Simulation summary

MoMn$_2$GaN (P4/mmm) | DFT (r2SCAN) | bulk modulus B 161 GPa
Ag$_2$As$_3$ (C2/m) | DFT (r2SCAN) | bulk modulus B 61 GPa